an O vacancy with added Cl near the interface of Al2SiO5 on GaN(0001), 0.8 Å into the amorphous Al2SiO5 from interface 1, the Ga face, (0001), of GaN against Al2SiO5 / DFT (r2SCAN) (remark: one site in one model; a lower structure may be missing; not checked against measurements) / E_pass (vs. Cl2 molecules, EF at GaN midgap, exothermic if negative) -1.69 eV / ΔE_pass for HCl → 1/2 H2 passivation (exothermic < 0), EF at midgap of GaN -0.72 eV